Computed values

With band alignment (HSE06, as a correction to r2SCAN+rVV10), we obtain for the K₂PbBe₂F₈(112̄0) surface (#166) (against: GaAs) (remark: the crystal distorts in a learned potential) a HSE06 conduction band offset relative to GaAs of 1.86 eV, a HSE06 valence band offset (hole barrier) from GaAs of 3.81 eV and a HSE06 min(CBO, VBO) vs. GaAs of 1.86 eV.
With band alignment (HSE06, as a correction to r2SCAN), we obtain for the Y₃TaO₇(011) surface (#20) a HSE06 conduction band offset relative to GaAs of 1.86 eV, a HSE06 valence band offset (hole barrier) from GaAs of 2.01 eV and a HSE06 barrier min(Φ_e, Φ_h) for injection from GaAs at the most stable surface of 1.86 eV.
Calculations on the SrNi₂(AsO₄)₂(0001) surface (#148) with band alignment (HSE06, as a correction to r2SCAN+U) yield a HSE06 conduction band offset relative to GaAs of 2.21 eV, a HSE06 valence band offset (hole barrier) from GaAs of 1.25 eV and a HSE06 barrier min(Φ_e, Φ_h) for injection from GaAs at the most stable surface of 1.25 eV.
With band alignment (HSE06, as a correction to r2SCAN), we obtain for the SrBiO₃(010) surface (#14) (remark: about 0.4 eV more on a face of like energy) a HSE06 conduction band offset relative to GaAs of -0.04 eV.
Calculations on the Hf₃SiO₈(001) surface (#121) with band alignment (HSE06, as a correction to r2SCAN) (remark: about 0.4 eV more on a face of like energy) yield a HSE06 conduction band offset relative to GaAs of 1.42 eV and a HSE06 barrier min(Φ_e, Φ_h) for injection from GaAs at the most stable surface of 1.42 eV.